Simulation summary

GaSb (F-43m) with Be on 1.56% of the Ga sites (2.7×10²⁰ cm⁻³), periodic array of neutral dopants, at the undoped r2SCAN+rVV10 lattice, site symmetry -43m by r2SCAN meta-GGA (remark: not checked against measurements) → average distance from Be to its nearest neighbors 2.472 Å, off-site displacement of the beryllium atom 0.00 Å, mean nearest-neighbour distance at the substitution site in the pristine host 2.643 Å
GaSb:Be (F-43m, N_Be = 5.5×10²⁰ cm⁻³, 3.12% of Ga sites), neutral dopants periodically arranged on sites of -43m symmetry, undoped lattice constants from r2SCAN+rVV10 by r2SCAN meta-GGA (remark: not checked against measurements) → average distance from Be to its nearest neighbors 2.471 Å, off-site displacement of the beryllium atom 0.00 Å, mean nearest-neighbour distance at the substitution site in the pristine host 2.643 Å